Calculated properties

evGW0@r2SCAN predicts that orthorhombic aluminum sulfide (Al₂S₃) (space group No. 60) has a calculated smallest direct gap of 4.209 eV. In the lab, Al2S3 (P61) shows a band gap of 4.1 eV.
PBEsol gives cubic InYAuAg (space group No. 216) (remark: without LO-TO splitting) a top optical phonon of 159 cm⁻¹.
HISS gives LaYMo2N6 (space group Amm2) (-0.75% biaxial strain in the (010) plane) a calculated band gap of 1.96 eV.
r²SCAN predicts that triclinic Cd₄Al₃GaAs₄O₄ (space group No. 1) (in the Mg₄Al₃GaAs₄O₄ lattice) has a mean distance to the nearest neighbour of 2.017 Å and a mean distance from the Cd site to its 3 nearest neighbours of 2.184 Å.